Simulation summary

W2Mo2SeTe7 (P3m1, trigonal) was studied in rev-vdW-DF2, where its heat of formation equals -0.20 eV atom⁻¹. Within PET-OMAD-S (machine-learned potential), In3Al3As4P2 (Cm, monoclinic) is found to have a heat of formation of -0.32 eV atom⁻¹. AgAlSe2 (Amm2, orthorhombic) was studied in mBEEF (remark: doubtful: it includes the strain energy of another functional's geometry), where its heat of formation equals -0.56 eV atom⁻¹. V2Sn3S6Se4 (P3m1, trigonal) was studied in r2SCAN+D3(BJ), where its heat of formation equals -0.64 eV atom⁻¹. Within LDA, NaAg3HfS4 (Ima2, orthorhombic) (remark: doubtful: it includes the strain energy of another functional's geometry) is found to have a heat of formation of -0.68 eV atom⁻¹. Ta5Nb5Mn2 (Pmm2) (Pmm2 order with 52% unlike pairs) was studied in optB88-vdW (remark: doubtful: it includes the strain energy of another functional's geometry), where its heat of formation equals -0.01 eV atom⁻¹. PbGeSi4N8 (I-4, tetragonal) was studied in HSE06 (remark: doubtful: two programs disagree under PBEsol), where its heat of formation equals -0.52 eV atom⁻¹. Within PBEsol, Zr4Ir4Si3Ge (Pm, monoclinic) is found to have a heat of formation of -1.12 eV atom⁻¹.